Simulation summary

Calculations on a free-standing (101) slab of tetragonal (P42/nmc) ZrO$_2$ with 6 cation layers (indices referred to a 3.6 × 3.6 × 5.2 Å cell, clean surfaces, 1 Be substituting for Zr and 1 O vacancy per 45 Å² surface cell, dopants in the second cation layer from the surface) with r2SCAN+rVV10 (remark: not checked against measurements; the doped film is only metastable) yield an effective coordination number averaged over Be sites of 4.0, an avg. bond length (Be) of 1.687 Å, a mean Bader charge q$_B$ of beryllium of 1.74 e, a shortest Be–V_O distance of 3.82 Å and a mean per-bond change in bond vector at large distances from the dopants of 0.04 Å.